Calculated properties

RPBE//rev-vdW-DF2 run on CFO adsorbed on Ru(0001) precovered with 9.8 O per nm², 1.02 nm² cell (remark: the same calculation in rev-vdW-DF2 missed its lab check on clean surfaces; an adsorbed state may be short-lived) finished: change in adsorption energy from the clean surface (positive if weaker) = 0.84 eV
optB88-vdW//rev-vdW-DF2 run on O2 adsorbed on Ir(111) precovered with 1.9 hfac per nm², 1.61 nm² cell, hfac: hexafluoroacetylacetonate (remark: the same calculation in rev-vdW-DF2 missed its lab check on clean surfaces; the clean surface's cell may differ in width) finished: change in adsorption energy from the clean surface (positive if weaker) = 0.19 eV
r2SCAN+rVV10//rev-vdW-DF2 run on Ni(tmeda)Cl2 adsorbed on Ni/Si-terminated NiSi(111) precovered with 5.2 CH3 per nm², 1.54 nm² cell, tmeda: tetramethylethylenediamine (remark: the same calculation in rev-vdW-DF2 missed its lab check on clean surfaces; it may split as it lands; may be bound too weakly, as this method favours another spin; it binds differently on the clean surface) finished: change in adsorption energy from the clean surface (positive if weaker) = 2.09 eV
optB88-vdW//rev-vdW-DF2 run on adsorbed HCO on Mo(321) with preadsorbed (CH3)3CN at 3.0 per nm², lateral cell area: 1.67 nm² (remark: the same calculation in rev-vdW-DF2 missed its lab check on clean surfaces; the layer has a lower arrangement that the search missed; the search may have missed a lower arrangement of the layer; the clean surface's cell may differ in width) finished: change in adsorption energy from the clean surface (positive if weaker) = 0.19 eV
r2SCAN+rVV10//rev-vdW-DF2 run on H2 adsorbed on Rh(211) precovered with 2.2 (MeCp) per nm², 1.78 nm² cell (remark: the same calculation in rev-vdW-DF2 missed its lab check on clean surfaces; an adsorbed state may be short-lived; it may split as it lands; the slab's lower magnetic state isn't used; the clean surface's cell may differ in width) finished: change in adsorption energy from the clean surface (positive if weaker) = 0.20 eV
RPBE//rev-vdW-DF2 run on Ti(CH3)Cl3 adsorbate on the Si termination of TiSi2(111) (C54 structure) with an existing chlorine adlayer of 10.3 atoms nm⁻², lateral cell area: 1.36 nm² (remark: the same calculation in rev-vdW-DF2 missed its lab check on clean surfaces; the surface itself rearranges; the layer rearranges into a lower form than its reference; it may split as it lands; an adsorbed state may be short-lived; the layer has a lower arrangement that the search missed; may include a further rebuilding of the surface; it binds differently on the clean surface) finished: change in adsorption energy from the clean surface (positive if weaker) = 0.14 eV
RPBE//rev-vdW-DF2 run on AlI3 adsorbed on the Cp-precovered, Al/Sc-terminated Al3Sc(111) surface (3.0 Cp/nm²), lateral cell area: 2.03 nm² (remark: the same calculation in rev-vdW-DF2 missed its lab check on clean surfaces; an adsorbed state may be short-lived; may include a further rebuilding of the surface; the clean surface's cell may differ in width; it binds differently on the clean surface) finished: change in adsorption energy from the clean surface (positive if weaker) = 1.37 eV
RPBE//rev-vdW-DF2 run on Si2Cl6(ads) on (Co,Si)-terminated CoSi(100) with CO(ads) already present at 3.4 nm⁻², lateral cell area: 1.17 nm² (remark: the same calculation in rev-vdW-DF2 missed its lab check on clean surfaces; an adsorbed state may be short-lived) finished: change in adsorption energy from the clean surface (positive if weaker) = 0.98 eV
rev-vdW-DF2 run on Co(CO)3(NO) adsorbed on the H-precovered (4.4 nm⁻²), Al/Co-terminated CoAl(110) surface, lateral cell area: 0.91 nm² (remark: this method missed its lab check on clean surfaces; an adsorbed state may be short-lived) finished: change in adsorption energy from the clean surface (positive if weaker) = 0.02 eV
r2SCAN+rVV10//rev-vdW-DF2 run on atom of carbon bound to the Si-terminated (112) face of tetragonal WSi2 already covered with 14.5 extra silicon atoms per square nanometer, lateral cell area: 1.24 nm² (remark: the same calculation in rev-vdW-DF2 missed its lab check on clean surfaces; the surface itself rearranges; the search may have missed a lower arrangement of the layer) finished: change in adsorption energy from the clean surface (positive if weaker) = -1.50 eV
r2SCAN+rVV10//rev-vdW-DF2 run on AlCl3 adsorbed on Al-terminated γ-TiAl(110) precovered with 4.4 N(CH3)2 per nm², 1.37 nm² cell (remark: the same calculation in rev-vdW-DF2 missed its lab check on clean surfaces; the surface itself rearranges; the layer rearranges into a higher form than its reference, and a lower one may exist; the slab's lower magnetic state isn't used; it binds differently on the clean surface) finished: change in adsorption energy from the clean surface (positive if weaker) = 1.02 eV
r2SCAN+rVV10//rev-vdW-DF2 run on Si3H8/Si-terminated TaSi2(10-12) with an F precoverage of 15.7 nm⁻², lateral cell area: 1.53 nm² (remark: the same calculation in rev-vdW-DF2 missed its lab check on clean surfaces; the surface itself rearranges; the layer rearranges into a lower form than its reference; an adsorbed state may be short-lived; it may split as it lands; the layer has a lower arrangement that the search missed; the search may have missed a lower arrangement of the layer; may include a further rebuilding of the surface; the clean surface was searched harder than the layer; it binds differently on the clean surface) finished: change in adsorption energy from the clean surface (positive if weaker) = 0.69 eV